DFT results

We ran DFT-LDA on monoclinic TaW4Mo (0 0 1) [P21/m] (d_slab = 15.5 Å) and found that its average DOS within approximately ±0.2 eV of the Fermi level is 0.571 states/eV per atom.

As measured, HoCu2Si2 (I4/mmm) has an ordered moment of 6.5 μB (for Ho, neutron diffraction). When tetragonal HoCu2Si2 [I4/mmm] is calculated with HSE06 hybrid DFT, the average DOS within approximately ±0.2 eV of the Fermi level is 0.178 states/eV per atom, the spin polarization near the Fermi level is 2.69 % and the largest local magnetic moment (spin contribution) is 4.035 μB.

When rhombohedral LaIr2PdAl4 (10-10) [R-3m] (d_slab = 3.7 Å) is calculated with DFT (PBEsol) (remark: doubtful), the average DOS within approximately ±0.2 eV of the Fermi level is 0.567 states/eV per atom.

When tetragonal Rh4CoAl5 (1 1 0) [P4/mmm] (d_slab = 8.3 Å) is calculated with DFT (PBEsol), the average DOS within approximately ±0.2 eV of the Fermi level is 0.455 states/eV per atom, the spin polarization near the Fermi level is -8.11 % and the largest local magnetic moment (spin contribution) is 0.218 μB.

When the (110) surface of CoPtNi3Al3 [P4mm] (4.0 Å film) is calculated with DFT (PBEsol), the average DOS within approximately ±0.2 eV of the Fermi level is 0.846 states/eV per atom.

When the (100) surface of Ti6RuFe [I4/mmm] (10.6 Å film) is calculated with r2SCAN meta-GGA, the average DOS within approximately ±0.2 eV of the Fermi level is 1.077 states/eV per atom.

When orthorhombic V3Mo [Cmcm] is calculated with DFT (PBEsol), the average DOS within approximately ±0.2 eV of the Fermi level is 1.307 states/eV per atom, the arithmetic mean of the Voigt and Reuss shear moduli is 46.71 GPa, the E_VRH is 130.8 GPa, the polycrystalline Poisson's ratio ν (Hill average) is 0.400, the polycrystalline longitudinal sound velocity is 6.046 km/s and the transverse sound velocity vt of the polycrystalline aggregate is 2.470 km/s.

We ran PBEsol+SOC on monoclinic FeHgO (1 0 0) [C2/m] (d_slab = 4.3 Å) and found that its average DOS within approximately ±0.2 eV of the Fermi level is 0.646 states/eV per atom, its largest local magnetic moment (spin contribution) is 2.622 μB and its largest magnitude of the atomic orbital moment μL is 0.033 μB.

We ran DFT (PBEsol) on Hf2Ge [I4/mcm] and found that its average DOS within approximately ±0.2 eV of the Fermi level is 0.406 states/eV per atom.

When a (101) film of BaCo2Si2 (about 11 Å thick (on the ordered crystal's own axes)) is calculated with BEEF-vdW, the average DOS within approximately ±0.2 eV of the Fermi level is 0.504 states/eV per atom.

When monoclinic Ba3Cu2Si4 (0 0 1) [C2/m] (d_slab = 8.7 Å) is calculated with WC, the average DOS within approximately ±0.2 eV of the Fermi level is 0.736 states/eV per atom.

We ran TM on rhombohedral Ti2W3 (0001) [R-3m] (d_slab = 9.1 Å) and found that its average DOS within approximately ±0.2 eV of the Fermi level is 1.306 states/eV per atom.

We ran DFT (PBEsol) on the (110) surface of Pd3AuZn4 [P4/mmm] (4.1 Å film) (remark: doubtful) and found that its average DOS within approximately ±0.2 eV of the Fermi level is 0.340 states/eV per atom.

When a slab cut parallel to the (100) plane of HfMn2P2 (~8 Å thick, indexed on the ordered crystal's axes, outermost Mn replaced by Re) is calculated with HISS, the average DOS within approximately ±0.2 eV of the Fermi level is 0.408 states/eV per atom.

We ran vdW-DF3-opt2 on the (110) surface of ZrPd2In [P4/mmm] (4.8 Å film) and found that its average DOS within approximately ±0.2 eV of the Fermi level is 0.901 states/eV per atom.

When trigonal Cr2Mn [P-3m1] is calculated with r2SCAN meta-GGA, the average DOS within approximately ±0.2 eV of the Fermi level is 1.213 states/eV per atom and the avg. Fermi velocity vF is 3.437 10⁵ m/s.

We ran r2SCAN+rVV10 on tetragonal SrPdAuAs2 (1 0 0) [P4/nmm] (d_slab = 4.5 Å) (remark: doubtful) and found that its average DOS within approximately ±0.2 eV of the Fermi level is 0.350 states/eV per atom.

When monoclinic In3SnBi (1 1 0) [C2/m] (d_slab = 8.3 Å) is calculated with HSE06 hybrid DFT, the average DOS within approximately ±0.2 eV of the Fermi level is 0.308 states/eV per atom.

When the (100) surface of LaBi3 [I4/mmm] (9.4 Å film) is calculated with r2SCAN meta-GGA, the average DOS within approximately ±0.2 eV of the Fermi level is 0.561 states/eV per atom.

We ran r2SCAN meta-GGA on tetragonal Fe2CoPt2Ni [P4mm] and found that its average DOS within approximately ±0.2 eV of the Fermi level is 0.833 states/eV per atom, its spin polarization near the Fermi level is -66.44 % and its largest local magnetic moment (spin contribution) is 3.243 μB.

We ran DFT-LDA on tetragonal Ru3RhAl4 (1 0 0) [I4/mmm] (d_slab = 6.3 Å) (remark: doubtful) and found that its average DOS within approximately ±0.2 eV of the Fermi level is 0.808 states/eV per atom.

When the (100) surface of RbMnSe2 [I-4m2] (3.9 Å film) is calculated with HSE06 hybrid DFT, the average DOS within approximately ±0.2 eV of the Fermi level is 0.194 states/eV per atom, the spin polarization near the Fermi level is 100 % and the largest local magnetic moment (spin contribution) is 4.012 μB.

We ran r2SCAN meta-GGA on monoclinic FeCo4Ge [C2/m] and found that its average DOS within approximately ±0.2 eV of the Fermi level is 0.822 states/eV per atom, its spin polarization near the Fermi level is -63.92 % and its largest local magnetic moment (spin contribution) is 2.718 μB.

We ran DFT (PBEsol) on rhombohedral Ni3Sn2 (10-11) [R-3m] (d_slab = 8.8 Å) and found that its average DOS within approximately ±0.2 eV of the Fermi level is 0.741 states/eV per atom.

We ran rVV10 on tetragonal UCuSb2 (1 0 1) [P4/nmm] (d_slab = 11.7 Å) and found that its average DOS within approximately ±0.2 eV of the Fermi level is 1.125 states/eV per atom, its spin polarization near the Fermi level is 69.27 % and its largest local magnetic moment (spin contribution) is 2.271 μB.

When a slab cut parallel to the (100) plane of YCu2Si2 (≈8-Å-thick layer) is calculated with DFT-LDA, the average DOS within approximately ±0.2 eV of the Fermi level is 0.450 states/eV per atom.

We ran mBEEF on orthorhombic Ca3MgIn (0 0 1) [Cmcm] (d_slab = 10.9 Å) and found that its average DOS within approximately ±0.2 eV of the Fermi level is 0.613 states/eV per atom.

We ran TASK on a (001) film of Mn4Al3 (about 10 Å thick ({100} on the underlying cubic axes)) and found that its average DOS within approximately ±0.2 eV of the Fermi level is 0.868 states/eV per atom.

When orthorhombic Pt5NiGe3 (0 1 0) [Amm2] (d_slab = 5.8 Å) is calculated with r2SCAN meta-GGA, the average DOS within approximately ±0.2 eV of the Fermi level is 0.502 states/eV per atom.

When rhombohedral CoPt (11-20) [R3m] (d_slab = 5.3 Å) is calculated with BEEF-vdW, the average DOS within approximately ±0.2 eV of the Fermi level is 1.205 states/eV per atom, the spin polarization near the Fermi level is -49.18 % and the largest local magnetic moment (spin contribution) is 2.059 μB.

When FePt2Au [R-3m] is calculated with DFT (PBEsol), the average DOS within approximately ±0.2 eV of the Fermi level is 0.646 states/eV per atom, the avg. Fermi velocity vF is 5.703 10⁵ m/s, the spin polarization near the Fermi level is -36.84 %, the arithmetic mean of the Voigt and Reuss shear moduli is 65.33 GPa, the E_VRH is 178.6 GPa and the elastic stiffness constant C11 is 368.1 GPa.

When TiTe2 [R-3m] is calculated with r2SCAN+D3(BJ), the average DOS within approximately ±0.2 eV of the Fermi level is 0.412 states/eV per atom and the avg. Fermi velocity vF is 4.042 10⁵ m/s.